First-principles data

pyrochlore Lu2Pt2O7, -3.6% biaxial (111) strain at constant perpendicular cell length by PBEsol -> E_onset (α = 10 μm⁻¹) 3.064 eV, 589 nm reflectivity 24.91 %, index of refraction n for 589 nm light 2.993, Im(ñ) at 589 nm 0.009, index of refraction n for 193 nm light 2.167, Im(ñ) at 193 nm 1.280